Within r²SCAN, cubic Laves phase SrPd2 (Fd-3m) is found to have an intensity reflection coefficient at 450 nm of 46 %, an intensity reflection coefficient at 550 nm of 61 %, an intensity reflection coefficient at 633 nm of 57 % and an intensity reflection coefficient at 650 nm of 56 %.
CaRhPN (P4/nmm) was studied in r²SCAN, where its intensity reflection coefficient at 450 nm equals 27 %, its intensity reflection coefficient at 550 nm equals 25 %, its intensity reflection coefficient at 633 nm equals 20 % and its intensity reflection coefficient at 650 nm equals 21 %.
Within r²SCAN, SrZnSi (P63/mmc) is found to have an intensity reflection coefficient at 450 nm of 29 %, an intensity reflection coefficient at 550 nm of 48 %, an intensity reflection coefficient at 633 nm of 49 % and an intensity reflection coefficient at 650 nm of 49 %.
Within r²SCAN, Ba2AgAu6Si (R-3m) is found to have an intensity reflection coefficient at 450 nm of 54 %, an intensity reflection coefficient at 550 nm of 48 %, an intensity reflection coefficient at 633 nm of 54 % and an intensity reflection coefficient at 650 nm of 55 %.